PBEsol on HSE06 geometries gives In on Hf's site next to Ti on Hf's site in monoclinic HfO2 (P21/c) (charge 0, spin 1/2, about C1 symmetry, nucleus: Ti with 7 O at 1.89 to 2.27 Å, part of the defect, 2.05 Å from the atom with the most spin) (remark: transition-metal guests' couplings missed their lab check; a lower, rearranged state exists; the orbital term is left out, and may be large) an axial component of the ⁴⁷Ti hyperfine tensor, (A∥ − a_iso)/2 of -0.15 MHz. G0W0@ωB97X-D3(BJ)//ωB97X-D3(BJ) gives gaseous PO (name: phosphorus monoxide) (remark: not checked against measurements) a binding energy of occupied level 1 counted down from the HOMO, degenerate levels counted once of 8.5 eV, a binding energy of occupied level 2 counted down from the HOMO, degenerate levels counted once of 13.2 eV, a binding energy of occupied level 3 counted down from the HOMO, degenerate levels counted once of 13.5 eV, a binding energy of occupied level 4 counted down from the HOMO, degenerate levels counted once of 13.9 eV, a binding energy of occupied level 5 counted down from the HOMO, degenerate levels counted once of 14.2 eV and a binding energy of occupied level 6 counted down from the HOMO, degenerate levels counted once of 17.8 eV. rev-vdW-DF2 gives an ordered monolayer of the carboxylic acid C8H8O2 (R-COOH → RCOO* + H*, R = benzyl, H* on a surface anion) on unmodified GaN (10-10) surface (3.04 × 10¹⁴ molecules/cm², 1 per cell) (remark: this kind of calculation missed its lab check; such tilts were far too large) a cant angle of the chains from the surface normal of 72 degrees. HSE06 predicts that a complex of Hf replacing Si and P replacing Si in beta-silicon nitride (charge 0, spin 1/2, about C1 symmetry, nucleus: N with 1 P at 1.57 Å, 1 Si at 1.72 Å and 1 Hf at 2.04 Å, 2.04 Å from the atom with the most spin) (remark: this charge is never the stable one) has a ¹⁴N principal hyperfine coupling constant (smallest in magnitude) of 20.4 MHz, a ¹⁴N A-tensor eigenvalue of intermediate magnitude of 20.7 MHz, an A(¹⁴N) principal value (largest in magnitude) of 23.0 MHz and a core spin-polarisation contribution to the ¹⁴N Fermi contact term of 0.48 MHz.